With PBE, we obtain for w-AlN (at a pressure of 3 GPa) a calculated band gap of 4.1 eV. Experiment gives AlN (hexagonal, P63mc) at ambient pressure a band gap of 6.0 eV.

With PBE, we obtain for TlYS2 [R-3m] a calculated band gap of 1.5 eV.

Calculations on ZrSiC2 [P3m1] (uniaxial strain ε = -1.2% along [11-20]) with HSE06@PBE yield a calculated band gap of 1.5 eV.

Calculations on cubic CdSe [F-43m] (biaxial ε∥ = -0.8%, (001) plane) with PBE yield a calculated band gap of 0.6 eV. When unstrained CdSe (sphalerite, F-43m) is measured, the band gap is 1.7 eV (300 K, direct).